Computed values

compound	space group	case	experiment	theory	remark	result
strontium orthostannate (Sr2SnO4)	Cmce	-	-	r2SCAN	-	α_e 2.23; electron polaron binding energy E_p 123 meV; polaron mass for electrons 0.62 m0; α_h 6.20; averaged LO-phonon energy E_LO 53 meV
Br6 Na3 Sm1	R-3	-	-	r2SCAN+rVV10	-	Na-projected ⟨ω_ph⟩ 145 cm^-1; Sm-projected ⟨ω_ph⟩ 108 cm^-1; Br-projected ⟨ω_ph⟩ 89 cm^-1
Ge1 Na1 O5 Sb1	C2/c	T = 300 K	-	r2SCAN	-	κ_lat (a axis) 3.6 W m⁻¹ K⁻¹; phonon thermal conductivity along b 2.9 W m⁻¹ K⁻¹; lattice thermal conductivity κ_l in the c direction 4.6 W m⁻¹ K⁻¹
Cu1 Mg2 O8 V2	P21/c	T = 600 K	-	r2SCAN	-	median mean free path of heat-carrying phonons 14 nm; median speed of heat-carrying phonons 3.6 km s⁻¹; median τ_ph (heat carriers) 3.9 ps
Hf2 Mg1 O5	Cmcm	T = 600 K	-	r2SCAN	-	cubic force at classical thermal amplitudes (% of harmonic) 19; % of heat-carrying phonon scattering from 4ph processes 13; off-diagonal contribution to lattice thermal conductivity in percent 10
Ca2 N3 W1	P-1	T = 300 K	-	r2SCAN	-	50% thermal conductivity accumulation frequency 54 cm^-1; 90% thermal conductivity accumulation frequency 211 cm^-1
Al2 Bi1 S4	P4/nnc	-	-	r2SCAN	without LO-TO splitting	highest Γ-point phonon frequency 528 cm^-1
As2 Ba1 Ge1	I-42d	-	-	r2SCAN+rVV10 and r2SCAN	signs depend on the cell's orientation	piezoelectric strain tensor component d14 9.8 pC/N; piezoelectric strain tensor component d36 29.5 pC/N
CaTiN2	Pmmn	holes	-	HSE06 + spin-orbit coupling	-	thermopower S with 1e+18 carriers/cm³ at 900 K 655 μV/K; thermopower S with 1e+19 carriers/cm³ at 900 K 459 μV/K; thermopower S with 1e+20 carriers/cm³ at 900 K 274 μV/K; thermopower S with 1e+21 carriers/cm³ at 900 K 133 μV/K
V3Sn	Pm-3n	-	-	r2SCAN	-	rms atomic displacement of vanadium per Cartesian direction at 298 K 0.071 Å; rms atomic displacement of tin per Cartesian direction at 298 K 0.067 Å
As1 Cd1 K1	P4/nmm	-	-	r2SCAN+rVV10	-	ω_max 190 cm^-1; highest zone-center longitudinal optical phonon frequency 190 cm^-1; first moment of the normalized phonon density of states 113 cm^-1; Θ_D from the first moment of the phonon DOS 217 K; widest phononic band gap 0 cm^-1; zero-point energy 21.1 meV per atom
Al2 Mg1 O6 Te1	C2/c	T = 600 K	-	r2SCAN	-	lattice heat conductivity 4.8 W m⁻¹ K⁻¹; lattice thermal conductivity κ_pure of isotopically pure material 4.8 W m⁻¹ K⁻¹; phonon thermal conductivity for a grain size of 100 nm 3.6 W m⁻¹ K⁻¹; phonon thermal diffusivity 1.5 mm²/s; volumetric heat capacity at constant volume 3.24 MJ/(m³ K); heat-capacity-weighted mean anharmonic linewidth relative to frequency (%) 3.1
strontium disulfate (SrS2O7)	P-1	free holes	-	r2SCAN + spin-orbit coupling	The holes are so heavy that they may hop rather than move in bands, which the calculation assumes	thermopower S with 1e+18 carriers/cm³ at 600 K 831 μV/K; thermopower S with 1e+19 carriers/cm³ at 600 K 632 μV/K; thermopower S with 1e+20 carriers/cm³ at 600 K 434 μV/K; thermopower S with 1e+21 carriers/cm³ at 600 K 234 μV/K
Ag1 In1 S4 Zn2	I-42m	-	-	r2SCAN + spin-orbit coupling	-	ratio of a-axis electrical conductivity to relaxation time at 900 K without doping 0.00070 ×10¹⁸ per Ω m s; undoped electrical conductivity over relaxation time along the c axis at 900 K 0.00067 ×10¹⁸ per Ω m s
GeSi7	P-43m	-	-	r2SCAN	without LO-TO splitting	highest Γ-point phonon frequency 507 cm^-1
Ag1 Cu1 Ga2 Se2 Te2	C2	electron carriers	-	HSE06 + spin-orbit coupling	-	thermopower S with 1e+18 carriers/cm³ at 900 K -376 μV/K; thermopower S with 1e+19 carriers/cm³ at 900 K -196 μV/K; thermopower S with 1e+20 carriers/cm³ at 900 K -103 μV/K
K6 Mn1 Se4	P63mc	-	-	r2SCAN+rVV10	-	vibrational free energy at 50 K 20 meV per atom; vibrational free energy at 100 K 14 meV per atom; vibrational free energy at 200 K -12 meV per atom; vibrational free energy at 298 K -51 meV per atom; vibrational free energy at 600 K -212 meV per atom; vibrational free energy at 1000 K -486 meV per atom
Ca8 N4 Se1	F-43m	T = 300 K	-	r2SCAN	-	lattice heat conductivity 1.9 W m⁻¹ K⁻¹; lattice thermal conductivity κ_pure of isotopically pure material 1.9 W m⁻¹ K⁻¹; phonon thermal conductivity for a grain size of 100 nm 1.4 W m⁻¹ K⁻¹; phonon thermal diffusivity 1.2 mm²/s; volumetric heat capacity at constant volume 1.59 MJ/(m³ K); heat-capacity-weighted mean anharmonic linewidth relative to frequency (%) 4.3
K6 Mg1 O4	P63mc	electron carriers	-	HSE06 + spin-orbit coupling	-	maximum PF/τ at 300 K 3.0 ×10¹⁰ W/(m K² s); maximum PF/τ at 600 K 7.8 ×10¹⁰ W/(m K² s); maximum PF/τ at 900 K 13 ×10¹⁰ W/(m K² s)
Co1 Ni1 Si4	P4/mmm	-	-	r2SCAN	-	bulk resistivity at room temperature 6 uOhm cm
Nb2 O8 Sr3	R-3m	-	-	r2SCAN	has imaginary modes; without LO-TO splitting	highest Γ-point phonon frequency 880 cm^-1
mullite-type LaMn2O5	-	-	-	r2SCAN+U	-	gravimetric heat capacity at constant volume (298 K) 0.459 J/g·K
M-fergusonite dysprosium tantalate	-	T = 300 K	-	r2SCAN	-	lattice heat conductivity 5.8 W m⁻¹ K⁻¹; lattice thermal conductivity κ_pure of isotopically pure material 5.8 W m⁻¹ K⁻¹; phonon thermal conductivity for a grain size of 100 nm 4.1 W m⁻¹ K⁻¹; phonon thermal diffusivity 2.2 mm²/s; volumetric heat capacity at constant volume 2.58 MJ/(m³ K); heat-capacity-weighted mean anharmonic linewidth relative to frequency (%) 2.2
ordered Ba0.25Sr0.75S	P4/mmm	T = 300 K	-	r2SCAN+rVV10	-	cubic force at classical thermal amplitudes (% of harmonic) 18; % of heat-carrying phonon scattering from 4ph processes 7; off-diagonal contribution to lattice thermal conductivity in percent 2
HgZnSe2	I-42d	-	-	r2SCAN+rVV10 and r2SCAN	-	orientationally averaged clamped-ion permittivity 8.96
Ge1 O8 Ti3	C222	T = 600 K	-	r2SCAN	-	50% thermal conductivity accumulation frequency 89 cm^-1; 90% thermal conductivity accumulation frequency 262 cm^-1
kaolinite Al2Si2O5(OH)4	-	-	refractive index 1.564 (kaolinite, at 589 nm), size of the birefringence 0.006 (kaolin, at 589 nm)	r2SCAN and r2SCAN+rVV10	-	electronic contribution to the dielectric constant 2.47; ionic dielectric constant ε_ion 3.25; real part of the refractive index 1.57; birefringence Δn 0.015; reflectivity below the band gap 0.049; high-frequency polarizability α_∞ 12.7 Å³ per formula unit
β-gallium(III) oxide	-	-	electronic permittivity 3.61, refractive index 1.84 (single crystal, at 980 nm, lower of two values)	r2SCAN	-	electronic contribution to the dielectric constant 3.77; ionic dielectric constant ε_ion 7.17; real part of the refractive index 1.94; birefringence Δn 0.032; reflectivity below the band gap 0.103; high-frequency polarizability α_∞ 6.02 Å³ per formula unit
beta-calcium nitride	-	-	Ca3N2 (γ, orthorhombic): density 2.73 g/cm³ (theoretical (X-ray) density)	r2SCAN	-	formation energy relative to the convex hull 17 meV per atom; cohesive energy per atom 4.10 eV per atom; density 2.72 g/cm3
Cr5 K1 S8	C2/m	-	-	r2SCAN	-	rms atomic displacement of potassium per Cartesian direction at 0 K 0.080 Å; rms atomic displacement of chromium per Cartesian direction at 0 K 0.042 Å; rms atomic displacement of sulfur per Cartesian direction at 0 K 0.048 Å
In7GaP8	F-43m	holes	-	HSE06 + spin-orbit coupling	-	thermopower S with 1e+18 carriers/cm³ at 300 K 508 μV/K; thermopower S with 1e+19 carriers/cm³ at 300 K 315 μV/K; thermopower S with 1e+20 carriers/cm³ at 300 K 149 μV/K; thermopower S with 1e+21 carriers/cm³ at 300 K 46 μV/K
As1 Ca1 F1 Ru1	P4/nmm	-	-	r2SCAN	-	Drude plasma energy 2.7 eV; root-mean-square Fermi velocity 0.44 ×10⁶ m/s; density of states at the Fermi level for both spins 0.23 per eV per atom; electron–phonon coupling constant λ 0.19; transport EPC parameter 0.19; phonon energy at which the cumulative transport electron-phonon coupling reaches half its total 19 meV